r2SCAN gives MgCoGa [I4mm] a net moment of 0.0 μB per atom.